Computed values

DFT-HSE06 run on w-aluminium nitride, P substitutional on N, charge +1, spin 1/2, about C3v symmetry, nucleus: N with 4 Al at 1.85 to 1.91 Å, 3.11 Å from the atom with the most spin, mean of 3 alike finished: isotropic ¹⁴N hyperfine coupling a = 6.76 MHz, axial ¹⁴N hyperfine coupling b (A∥ = a + 2b) = 3.58 MHz, quadrupole coupling eQVzz/h of ¹⁴N = -0.23 MHz, field-gradient asymmetry η = 0.77, net spin on the atom (in its Voronoi cell) = 0.066 electrons, net s spin on the atom (in its PAW sphere) = 0.003 electrons